First-principles data

- La3PbC (Pm-3m): DFT-r2SCAN shear modulus 42.6 GPa, Young's modulus 105 GPa, Poisson ratio 0.23, density 7.34 g/cm³, hydrostatic bulk modulus 63.7 GPa, universal anisotropy index 0.12
- Bi6MgO4(AsO4)4 (P-1): DFT-r2SCAN shear modulus 32.8 GPa, Young's modulus 82.3 GPa, Poisson ratio 0.26, density 7.10 g/cm³, hydrostatic bulk modulus 53.2 GPa, universal anisotropy index 2.0
- Ca3CuSn3 (C2/m): DFT-r2SCAN shear modulus 31.9 GPa, Young's modulus 78.4 GPa, Poisson ratio 0.23, density 4.79 g/cm³, hydrostatic bulk modulus 48.0 GPa, universal anisotropy index 0.12
- EuAuAs (P63/mmc): DFT-r2SCAN shear modulus 34.0 GPa, Young's modulus 87.3 GPa, Poisson ratio 0.28, density 9.92 g/cm³, hydrostatic bulk modulus 62.6 GPa, universal anisotropy index 0.36
- Ti3O5(SeO3) (P1): DFT-r2SCAN shear modulus 41.2 GPa, Young's modulus 106 GPa, Poisson ratio 0.29, density 3.74 g/cm³, hydrostatic bulk modulus 75.8 GPa, universal anisotropy index 1.0
- BaCo8P4 (I4/m): DFT-r2SCAN shear modulus 79.3 GPa, Young's modulus 203 GPa, Poisson ratio 0.28, density 7.08 g/cm³, hydrostatic bulk modulus 152 GPa, universal anisotropy index 0.66
- Nb4Co2N (Fd-3m): DFT-r2SCAN shear modulus 103 GPa, Young's modulus 269 GPa, Poisson ratio 0.31, density 8.57 g/cm³, hydrostatic bulk modulus 231 GPa, universal anisotropy index 0.00
- Ba4MgGe2N6 (Fddd): DFT-r2SCAN shear modulus 27.9 GPa, Young's modulus 74.3 GPa, Poisson ratio 0.33, density 5.54 g/cm³, hydrostatic bulk modulus 73.6 GPa, universal anisotropy index 2.1
- C10H11CdNO8 (P-1): r2SCAN+rVV10 shear modulus 9.6 GPa, Young's modulus 25.6 GPa, Poisson ratio 0.34, density 2.25 g/cm³, hydrostatic bulk modulus 23.7 GPa, universal anisotropy index 6.7
- V3Cr5 (P4/mmm): DFT-r2SCAN shear modulus 81.9 GPa, Young's modulus 199 GPa, Poisson ratio 0.21, density 6.72 g/cm³, hydrostatic bulk modulus 116 GPa, universal anisotropy index 0.37
- Y4IrPd3 (P4/mmm): DFT-r2SCAN shear modulus 35.1 GPa, Young's modulus 94.8 GPa, Poisson ratio 0.35, density 8.56 g/cm³, hydrostatic bulk modulus 105 GPa, universal anisotropy index 0.07
- Zr4InAlN2 (P-6m2): DFT-r2SCAN shear modulus 94.7 GPa, Young's modulus 234 GPa, Poisson ratio 0.23, density 6.55 g/cm³, hydrostatic bulk modulus 147 GPa, universal anisotropy index 0.05